Simulation summary

Calculations on VWCN (space group R3m, no. 160) with r2SCAN meta-GGA yield a lattice constant a of 3.028 Å, a lattice constant c of 14.82 Å, a density of 11.04 g/cm³, a mean distance to the nearest neighbour of 2.065 Å, a shortest distance from W to its first shell of neighbours of 2.140 Å and a longest distance from W to its first shell of neighbours of 2.170 Å. With PET-OMAD-S (machine-learned potential), we obtain for PtCu (space group P4mm, no. 99) (under uniaxial strain of -3% in the [100] direction) an energy relative to the unstrained cell of 9.198 meV/atom and a uniaxial stress, positive in tension of -7.986 GPa.